(101)-oriented CuMg4Ni surface [P4/mcc], 8.0 Å thick film by hybrid DFT (HSE06) -> mean density of states in a window of roughly ±0.2 eV centred on EF 0.331 states/eV per atom
TiAl3N4 [I4/mmm], (100) surface, 4.1 Å film by hybrid DFT (HSE06) -> mean density of states in a window of roughly ±0.2 eV centred on EF 0.218 states/eV per atom
GeScSe3 [Cmc2_1], 2D sheet, 1 ML by hybrid DFT (HSE06) -> mean density of states in a window of roughly ±0.2 eV centred on EF 0.187 states/eV per atom
(100)-oriented Al5W2 surface [P4/mbm], 4.6 Å thick film by MS0 -> mean density of states in a window of roughly ±0.2 eV centred on EF 0.690 states/eV per atom